molecular O<sub>2</sub> at an interstitial site in a-InGaZnO<sub>4</sub> generated with a cooling rate of 270 K/ps, next to a void, where at charge 0 it settles as molecular O<sub>2</sub> in the triplet state, both O atoms lacking bonds to metal cations / DFT-r2SCAN (remark: a learned potential made the glass; not checked against measurements, and a related check on crystals missed; one site in one model; includes a lasting rearrangement of the glass) / (0/-2) defect level below the bottom of the conduction band: 0.54 eV / (0/-1) defect level below the bottom of the conduction band: 0.48 eV / (-1/-2) defect level below the bottom of the conduction band: 0.60 eV